* Cd2(SO4)S [I-42d]: DFT (r2SCAN) heat of formation -1.3 eV atom⁻¹
* Sr3AsN [P63/mmc]: hybrid DFT (HSE06) V/N 26 A^3/atom